First-principles data

Within AM05, the (11-20) surface of Ta3MoGa2C2 (space group P3m1) (7.7 Å film) is found to have a work function of 3.58 eV.

TiCoSn (space group P63/mmc) was studied in MACE-MPA-0 (machine-learned potential), where its lowest optical phonon at the zone centre (negative if imaginary) equals 79.24 cm⁻¹.

The (100) surface plane of Pt<sub>2</sub>Nb (space group Immm, No. 71) (slab thickness = 4.2 Å) was studied in PBEsol+DMFT, where its largest lasting moment of a d shell in the paramagnet equals 0.159 μB, its largest instantaneous moment of a d shell equals 1.708 μB and its mass enhancement of the quasiparticles equals 1.058.

Mn2Fe2Pt4Ni5 (space group Cm) was studied in DFT-r2SCAN, where its density equals 12.80 g/cm³, its mean distance to the nearest neighbour equals 2.496 Å, its lattice constant a equals 13.42 Å, its lattice constant b equals 3.730 Å, its lattice constant c equals 9.485 Å and its β of the conventional cell equals 134.9 °.

Neutral interstitial B in GaPd<sub>4</sub>Y<sub>5</sub> (space group P4/mmm, No. 123) (40-atom host supercell, chemical potentials taken from the elemental phases) was studied in r2SCAN+rVV10, where its defect formation energy equals 0.86 eV.

A slab model of the (100) surface of Ag<sub>6</sub>Pt<sub>5</sub> (~9 Å thick ({211} of the parent cubic lattice)) was studied in DFT-PBEsol, where its lattice constant a equals 2.781 Å, its lattice constant b equals 6.875 Å, its mean distance to the nearest neighbour equals 2.728 Å and its height between the outermost atoms equals 8.017 Å.

Neutral antisite Si on the Ge sublattice (site 4 of 7) in Ge<sub>7</sub>Si<sub>4</sub>C (space group Cm, No. 8) (36-site supercell) was studied in DFT-r2SCAN, where its mean outward shift of the defect site's first shell of neighbours equals -0.051 Å and its largest shift of a host atom equals 0.053 Å.

Within DFT-PBEsol, CuAg (space group R-3m, No. 166) is found to have a density of states within about 0.4 eV of the Fermi level of 0.283 states/eV per atom.

Cr2TiHf2N5 (space group Imm2) was studied in PBEsol+DMFT, where its calculated band gap equals 0.00 eV.

The (010) surface plane of Na<sub>3</sub>Fr<sub>2</sub>I<sub>5</sub> (space group C2/m, No. 12) (slab thickness = 4.9 Å) was studied in DFT-HSE06, where its ionization potential equals 5.94 eV.

Cl substituting for S in rock-salt YS (space group Fm-3m) (1 in 16) was studied in DFT-r2SCAN, where its substitution energy equals 1.78 eV.

Neutral interstitial Ti in TiZrGe<sub>4</sub>O<sub>12</sub> (space group C2, No. 5) (36-site supercell) was studied in DFT-HSE06, where its largest shift of a host atom equals 3.375 Å.

Within DFT-PBEsol, Al<sub>4</sub>Pd<sub>3</sub>PtCa<sub>2</sub> (space group P-4m2, No. 115) is found to have a density of states within about 0.4 eV of the Fermi level of 0.498 states/eV per atom.

The (010) surface plane of GaCa<sub>2</sub>Si (space group Amm2, No. 38) (slab thickness = 8.8 Å) was studied in vdW-DF3-opt1 (remark: doubtful: it includes the strain energy of another functional's geometry), where its surface energy equals 1.06 J/m².

Co substituting for Rh in NbRhNi4 (space group F-43m) (1 in 4) was studied in DFT-PBEsol, where its spin polarisation near the Fermi level equals -14.06 %.

Within PET-MAD-S 1.6 (machine-learned potential), a neutral Sb vacancy in Au<sub>3</sub>Ca<sub>4</sub>Sb (space group I4/mmm, No. 139) (32-atom host supercell, chemical potentials taken from the elemental phases) is found to have a defect formation energy of 2.39 eV.

A neutral Al vacancy in AlCr<sub>3</sub>Hf<sub>2</sub> (space group R-3m, No. 166) (24-site supercell) was studied in DFT-r2SCAN, where its mean outward shift of the defect site's first shell of neighbours equals -0.014 Å and its largest shift of a host atom equals 0.066 Å.

Within r2SCAN+D3(BJ)-ATM, a Zn-for-Ga substitution (site 3 of 3) in Al<sub>3</sub>Ga<sub>3</sub>P<sub>4</sub>As<sub>2</sub> (space group Cm, No. 8) (1/9 substitution) is found to have a substitution energy of 1.03 eV.

A neutral Zr vacancy in ordered Hf<sub>0.75</sub>Zr<sub>0.25</sub>P (space group P3m1, No. 156) (32-atom host supercell, chemical potentials taken from the elemental phases) was studied in DFT-r2SCAN, where its defect formation energy equals 3.81 eV.

Within DFT-PBEsol, Sn<sub>2</sub>Au<sub>2</sub>Sr<sub>3</sub> (space group C2/m, No. 12) (remark: without LO-TO splitting) is found to have a top optical phonon of 156 cm⁻¹.

A Ge-for-As substitution in PdRuAs (space group F-43m, No. 216) (1/16 substitution) was studied in r2SCAN+D3(BJ)-ATM, where its substitution energy equals 0.12 eV.

The (100) surface plane of AlNiTi<sub>2</sub> (space group I4/mmm, No. 139) (slab thickness = 10.3 Å) was studied in DFT (LDA), where its work function equals 4.13 eV.

The (100) surface plane of SnPb<sub>4</sub>Te<sub>5</sub> (space group I4/mmm, No. 139) (slab thickness = 4.5 Å) was studied in DFT-HSE06, where its ionization potential equals 4.88 eV.

A Mn-for-vanadium substitution in Al<sub>5</sub>V<sub>4</sub> (space group I4/mmm, No. 139) (1/12 substitution) was studied in PET-OMat-S (machine-learned potential), where its substitution energy equals 0.23 eV.

Within DFT-HSE06, HgK<sub>2</sub>GeSe<sub>4</sub> (space group I-42m, No. 121) is found to have a lattice constant a of 8.122 Å, a lattice constant c of 6.930 Å, a density of 4.848 g/cm³, a mean distance to the nearest neighbour of 2.673 Å and a shortest distance between two atoms of 2.379 Å.

Within rVV10, a Sb-for-Pb substitution in SnPbS<sub>2</sub> (space group P3m1, No. 156) (1/9 substitution) is found to have a density of states within about 0.4 eV of the Fermi level of 0.182 states/eV per atom.

Within DFT-HSE06, the (010) surface plane of SnAg<sub>5</sub> (space group C2/m, No. 12) (slab thickness = 8.8 Å) (remark: doubtful) is found to have a work function of 3.80 eV.

Within r2SCANh, a Sr-for-Ba substitution (9-fold site) in Hf<sub>3</sub>Ba<sub>4</sub>O<sub>10</sub> (space group I4/mmm, No. 139) (1/8 substitution) is found to have a calculated widest gap near the Fermi level of 5.020 eV and a calculated gap between filled and empty levels of 5.020 eV.

Within MACE-MPA-0+D3(BJ) (machine-learned potential), GaHg<sub>2</sub>NaO<sub>4</sub> (space group I-42m, No. 121) is found to have a bulk modulus of 74 GPa.

The (11-20) surface plane of NiPdK<sub>2</sub>H<sub>6</sub> (space group P-3m1, No. 164) (slab thickness = 11.2 Å) was studied in PET-OMat-S (machine-learned potential), where its surface energy equals 0.29 J/m².

A P-for-N substitution in ZrScN (space group P3m1, No. 156) (1/9 substitution) was studied in r2SCAN+D3(BJ)-ATM, where its density of states within about 0.4 eV of the Fermi level equals 0.689 states/eV per atom.

Within DFT-HSE06, a neutral Al-on-Mg antisite in SrMgInAl2 (space group Imm2) (25-atom cell) is found to have a density of states within about 0.4 eV of the Fermi level of 0.226 states/eV per atom.